hexagonal Pd2Ge, -1% (0001) biaxial strain | GGA-PBEsol (remark: without LO-TO splitting) | highest optical phonon frequency at Γ: 250 1/cm
B20-type MnGe, under 15 GPa | GGA-PBEsol (remark: without LO-TO splitting) | highest optical phonon frequency at Γ: 369 1/cm
AsCl2Br (P1), under 4 GPa | LDA (remark: without LO-TO splitting) | highest optical phonon frequency at Γ: 328 1/cm
SnSi2Ge3 (Cm), +2% biaxial (001) strain at constant perpendicular cell length | GFN1-xTB (tight binding) (remark: without LO-TO splitting) | highest optical phonon frequency at Γ: 368 1/cm
Tl2CaCl4 (C2/m) | r²SCAN (remark: without LO-TO splitting) | highest optical phonon frequency at Γ: 238 1/cm
AlPt2Ti3 (P4/mmm) | r²SCAN (remark: without LO-TO splitting) | highest optical phonon frequency at Γ: 327 1/cm
VNb3Ta4 (P4/mmm) | PET-OMat-S (machine-learned potential) (remark: without LO-TO splitting) | highest optical phonon frequency at Γ: 204 1/cm
Bi2S3 (P2_1/c) | r2SCAN+D3(BJ) (remark: without LO-TO splitting) | highest optical phonon frequency at Γ: 308 1/cm
Ba2CN2BrI (Cm), under 6 GPa | GGA-PBEsol (remark: without LO-TO splitting) | highest optical phonon frequency at Γ: 2039 1/cm
ZnCdTl2F6 (Fm-3m), using the Cs2CdZnF6 cell parameters | GGA-PBEsol (remark: without LO-TO splitting) | highest optical phonon frequency at Γ: 445 1/cm
B5N3PAs (Imm2), +1.5% shear strain between [001] and [100] | GFN1-xTB (tight binding) (remark: without LO-TO splitting) | highest optical phonon frequency at Γ: 985 1/cm
In4AgAu (P4/mmm) | PET-OMAD-S (machine-learned potential) (remark: without LO-TO splitting) | highest optical phonon frequency at Γ: 148 1/cm
IrLaScSr2 (P4/mmm) | PET-MAD-S 1.6 (machine-learned potential) (remark: without LO-TO splitting) | highest optical phonon frequency at Γ: 173 1/cm
MnPbF6 (R-3m) | GGA-PBEsol (remark: without LO-TO splitting) | highest optical phonon frequency at Γ: 605 1/cm
NbCaB4 (P6/mmm) | HSE (remark: without LO-TO splitting) | highest optical phonon frequency at Γ: 800 1/cm
K2Li2SnTe4 (C222) | PET-OMat-S+D3(BJ) (machine-learned potential) (remark: without LO-TO splitting) | highest optical phonon frequency at Γ: 345 1/cm
Ba2GeSe4 (Ama2), -2.4% (001) biaxial strain | GGA-PBEsol (remark: without LO-TO splitting) | highest optical phonon frequency at Γ: 273 1/cm
CaS3 (Aea2), -2.25% (001) biaxial strain | GGA-PBEsol (remark: without LO-TO splitting) | highest optical phonon frequency at Γ: 478 1/cm
Sn2Si3Ge3 (Pm), -1% axial strain in the [001] direction | GGA-PBEsol (remark: without LO-TO splitting) | highest optical phonon frequency at Γ: 387 1/cm
PdCdF6 (R-3) | r²SCAN (remark: without LO-TO splitting) | highest optical phonon frequency at Γ: 583 1/cm
stannite ZnCu2SiTe4, under 6 GPa | GGA-PBEsol (remark: without LO-TO splitting) | highest optical phonon frequency at Γ: 381 1/cm
Ag3CdPt6 (Pm), +0.75% (010) biaxial strain | PET-OMAD-S (machine-learned potential) (remark: without LO-TO splitting) | highest optical phonon frequency at Γ: 210 1/cm
K2S (Pnma) | GGA-PBEsol (remark: without LO-TO splitting) | highest optical phonon frequency at Γ: 206 1/cm
SnSi7 (Cm) | r²SCAN (remark: without LO-TO splitting) | highest optical phonon frequency at Γ: 506 1/cm